Simulation summary

| compound | space group | theory | mean linear thermal expansion at 300 K in the full quasi-harmonic approximation by PBEsol [10⁻⁶/K] | share of the other modes' expansion at 300 K that stiffening modes cancel, by PBEsol [%] |
|---|---|---|---|---|
| HfZr5 | P-62m | PBEsol | 6.2 | 0.0 |